We ran PBEsol on ordered K₀.₅Na₀.₅TaS₃ in P4/mmm and found that its wavenumber of the lowest-lying optical phonon at the Brillouin zone centre (negative if imaginary) is -32.02 cm⁻¹. When double perovskite Ba₂CaTeO₆ (at 12 GPa) is calculated with PBEsol, the electron band mass is 0.50 mₑ. When HfTaTi₂O₈ in Pmmm (+1% biaxial strain in the (001) plane) is calculated with PBEsol, the average volume per atom is 11.5 Å^3/atom. We ran PBE+D3(BJ) on TaWMo₂Se₈ in Pmm2 (-1.2% biaxial strain in the (010) plane) (remark: doubtful) and found that its mean density of states in a window of roughly ±0.4 eV centred on E_F is 0.284 states/eV per atom. We ran PBE on Fe₃Pt₂Co₃ in P-4m2 and found that its mean density of states in a window of roughly ±0.2 eV centred on E_F is 0.978 states/eV per atom, its DOS spin polarization near E_F is -60.75 % and its maximum local spin moment is 2.794 μ_B. We ran PET-OMat-S (machine-learned potential) on In2PSb in P3m1 (P3m1 order with 38% unlike pairs) and found that its elastic stiffness c44 is 16.22 GPa, its maximum zone-centre phonon frequency ω_max of the modelled cell is 291.1 cm⁻¹, its relative energy vs. the P3m1 ordering with 25% heteroatomic pairs is 0.422 meV per atom, its polycrystalline Poisson's ratio ν (Hill average) is 0.303, its theoretical Vickers hardness (H_v, empirical model) is 2.991 GPa and its longitudinal wave speed c_L in a polycrystal is 3.720 km/s. When ordered KCl₀.₅Br₀.₅ in R-3m (+3% uniaxial strain along [11-20]) is calculated with PBE, the unit-cell parameter c is 22.37 Å, the D_calc is 2.294 g/cm^3, the mean nearest-neighbour distance is 3.223 Å, the distance from bromine to the closest atom in its first coordination shell is 3.306 Å, the maximum first-shell Br–neighbour separation r_max is 3.332 Å and the mean transverse normal strain is -0.899 %. When HfTiO4 in C2 (-1% biaxial strain in the (001) plane) is calculated with optB88-vdW, the elastic strain energy is 1.976 meV per atom and the average in-plane stress (σ_xx + σ_yy)/2 (tensile > 0) is -2.074 GPa.